| compound | symmetry | case | functional | result |
|---|---|---|---|---|
| triclinic CdAgCaO3 | P-1, No. 2 | - | r²SCAN with independent particles and HSE06's gap | spread of the absorption onset energy E_onset between polarisations 0.48 eV; ion-clamped dielectric constant within the independent-particle approximation (IPA) 14.11; photovoltaic efficiency limit for an absorber thickness of 30 nm 15.2 %; optical absorption coefficient α at 589 nm 25.18 per μm |
| ZrNbO3N | P21/c | gap: G0W0, wavelength: 589, thickness: 500 | r²SCAN with independent particles and G0W0's gap | spread of the absorption onset energy E_onset between polarisations 0.24 eV; optical absorption coefficient α at 589 nm 0.00 per μm; photovoltaic efficiency limit for an absorber thickness of 500 nm 2.9 %; ion-clamped dielectric constant within the independent-particle approximation (IPA) 6.39; Abbe no. 14.3 |
| monoclinic MnCuLu2O6 | P21/c, No. 14 | - | r²SCAN+U with independent particles and r²SCAN+U's gap | spread of the absorption onset energy E_onset between polarisations 0.39 eV; ion-clamped dielectric constant within the independent-particle approximation (IPA) 6.43; optical absorption coefficient α at 589 nm 4.58 per μm; photovoltaic efficiency limit for an absorber thickness of 50 nm 10.6 % |
| orthorhombic Ga4Zn9Te11 | Pmm2, No. 25 | - | r²SCAN+rVV10 with independent particles and HSE06's gap | spread of the absorption onset energy E_onset between polarisations 0.80 eV; ion-clamped dielectric constant within the independent-particle approximation (IPA) 8.90; photovoltaic efficiency limit for an absorber thickness of 500 nm 21.3 %; optical absorption coefficient α at 589 nm 4.14 per μm |